formula & case & theory & remark & E_TS relative to the separated reactants [eV] & barrier height measured from the adsorbed state [eV] & ΔE_TS, inhibited minus uninhibited surface, each at its best site [eV] & reaction energy to the adsorbed products, relative to the separated reactants [eV] & reaction energy from the separated reactants to the separated products [eV] \\
\hline
amorphous SiO2 surface with an OH density of 4.1 nm⁻² & reaction O-H* + Hf(MeCp)2Me2 → O-Hf(MeCp)2Me* + CH4 (Hf(MeCp)2Me2 = dimethylbis(methylcyclopentadienyl)hafnium) at a full inhibitor layer of (dimethylamino)trimethylsilane (bound by SiMe3(NMe2) + H* → SiC3H9* + C2H7N; 2.8 per nm²), less one molecule per cell,, 1.45 nm² of surface per supercell & rev-vdW-DF2//r2SCAN+rVV10 & not checked against measurements; one patch of a glass that a learned potential made; the slab has a lower form & 0.40 & 1.19 & 0.85 & -1.25 & -1.77 \\